Computed values

scheelite lutetium orthovanadate, Ca dopant on a Lu site, substituted fraction x = 1/4 | r²SCAN+D3(BJ) | net spin magnetic moment per cell: 1 μB | maximum local spin moment: 0.120 μB
Cs2PdF4 (P4/mmm), Ba substituting for Cs, 1 in 8 | DFT-PBEsol | net spin magnetic moment per cell: 1 μB | maximum local spin moment: 0.159 μB
L12 CoPt3, Ti dopant on a Pt site, substituted fraction x = 1/24 | DFT-PBEsol (remark: doubtful) | net spin magnetic moment per cell: 19.65 μB
Ca3MnN3 (Cmcm), O dopant on a N site (5-fold site), substituted fraction x = 1/12 | LDA+U | net spin magnetic moment per cell: 1 μB | maximum local spin moment: 2.999 μB
TaVO5 (Pmc21), neutral O vacancy (site 5 of 5), 28-atom cell | DFT-r2SCAN | net spin magnetic moment per cell: 2.003 μB | maximum local spin moment: 0.925 μB
lithium niobate-type zinc metagermanate, Fe dopant on a Ge site, substituted fraction x = 1/8 | optPBE-vdW | net spin magnetic moment per cell: 1.999 μB | maximum local spin moment: 1.652 μB
WO3 (tungsten trioxide) (P-42_1m), In dopant on a W site, substituted fraction x = 1/8 | HLE17 | net spin magnetic moment per cell: 3.003 μB | maximum local spin moment: 0.816 μB
Ba3SrTa2O9 (P-3m1), Y dopant on a Ta site, substituted fraction x = 1/4 | DFT-r2SCAN | net spin magnetic moment per cell: 2 μB | maximum local spin moment: 0.642 μB
MnVP2O8F2 (P-1), neutral vacancy on the F sublattice, 28 atoms/cell | DFT-PBEsol | net spin magnetic moment per cell: 9 μB | maximum local spin moment: 3.257 μB
LiH3N3C3O3Cl (R3m), neutral vacancy on the H sublattice, 28 atoms/cell | DFT-PBEsol | net spin magnetic moment per cell: 1 μB | maximum local spin moment: 0.428 μB
4H-silicon carbide, Re dopant on a Si site (site 1 of 2), substituted fraction x = 1/16 | r²SCAN+SOC | net spin magnetic moment per cell: 0.987 μB | maximum local spin moment: 0.826 μB | maximum absolute m_orb over all atomic sites: 0.011 μB
LiSr3IrO6 (R-3c), Co dopant on an Ir site, substituted fraction x = 1/4 | DFT-HSE06 | net spin magnetic moment per cell: 8 μB | maximum local spin moment: 1.614 μB
β-indium monoselenide, Co dopant on a Se site, 25% Co substitution | r²SCAN+rVV10+SOC (remark: doubtful) | net spin magnetic moment per cell: 0.345 μB | maximum local spin moment: 0.471 μB | maximum absolute m_orb over all atomic sites: 0.024 μB
MgAg2MnO4 (P2/m), neutral antisite Ag on the Mn sublattice, 32 atoms/cell | TASK | net spin magnetic moment per cell: 9.922 μB | maximum local spin moment: 3.156 μB
ScGa2AlN4 (Cmmm), Ti substituting for Ga, 1 in 8 | r²SCAN+rVV10 | net spin magnetic moment per cell: 0.969 μB | maximum local spin moment: 0.595 μB
Rb2TeCl6 (rubidium hexachlorotellurate) (I4/m), In dopant on a Te site, substituted fraction x = 1/4 | DFT-PBEsol (remark: doubtful) | net spin magnetic moment per cell: 0.218 μB | maximum local spin moment: 0.014 μB